Computed values

Crystal; Space group; Functional; Remark; Result
europium oxyiodide; P4/nmm; r2SCAN+rVV10; -; "ΔE_f with SOC -2.556 eV atom⁻¹; density of states at the Fermi level with spin-orbit coupling 0.74 per eV per atom"
ErN2PaSe; I4mm; r²SCAN; 4f levels left out; ΔE_f with SOC -2.069 eV atom⁻¹
Cs2Ho2PuSe6; C2/m; r2SCAN+rVV10; 4f levels left out; ΔE_f with SOC -1.922 eV atom⁻¹
La6Sn2C; Fm-3m; r²SCAN; -; "ΔE_f with SOC -0.582 eV atom⁻¹; density of states at the Fermi level with spin-orbit coupling 0.71 per eV per atom"
Cs3NpPr3S8; R-3m; r2SCAN+rVV10; 4f levels left out; ΔE_f with SOC -2.062 eV atom⁻¹
O6Sm2U; Immm; r²SCAN; 4f levels left out; ΔE_f with SOC -3.716 eV atom⁻¹
Ge2O8PaTb; I-4m2; r²SCAN; 4f levels left out; ΔE_f with SOC -2.908 eV atom⁻¹
Ba2IrO6Pt; C2/m; r²SCAN; -; ΔE_f with SOC -1.741 eV atom⁻¹
K2NpSe6Sm2; C2/m; r2SCAN+rVV10; 4f levels left out; ΔE_f with SOC -1.907 eV atom⁻¹
PaPmSe4; C2/m; r2SCAN+rVV10; 4f levels left out; ΔE_f with SOC -1.762 eV atom⁻¹
Au4Bi3Sb; Pm-3m; r2SCAN+rVV10; -; ΔE_f with SOC 0.069 eV atom⁻¹
AcNpO6Tm; P-31c; r²SCAN; 4f levels left out; ΔE_f with SOC -3.582 eV atom⁻¹
Rb2S6Sm2U; C2/m; r2SCAN+rVV10; 4f levels left out; ΔE_f with SOC -2.045 eV atom⁻¹
Sr3Sm2PuN6; C2/m; r²SCAN; 4f levels left out; ΔE_f with SOC -1.309 eV atom⁻¹
N4NpTm2; Pbam; r²SCAN; 4f levels left out; ΔE_f with SOC -1.833 eV atom⁻¹
Ba2PrPaS6; P21/c; r2SCAN+rVV10; 4f levels left out; ΔE_f with SOC -2.285 eV atom⁻¹
Nd2Rb2S6U; C2/m; r2SCAN+rVV10; 4f levels left out; ΔE_f with SOC -2.026 eV atom⁻¹
Pm2Rb2S6U; C2/m; r2SCAN+rVV10; 4f levels left out; ΔE_f with SOC -2.036 eV atom⁻¹
DyPaS4; P2/m; r2SCAN+rVV10; 4f levels left out; ΔE_f with SOC -2.004 eV atom⁻¹
K3Sm3NpS8; R-3m; r2SCAN+rVV10; 4f levels left out; ΔE_f with SOC -2.095 eV atom⁻¹
NpPo4Tb; Imm2; r2SCAN+rVV10; 4f levels left out; ΔE_f with SOC -0.897 eV atom⁻¹
DyN2PaSe; I4mm; r²SCAN; 4f levels left out; ΔE_f with SOC -2.070 eV atom⁻¹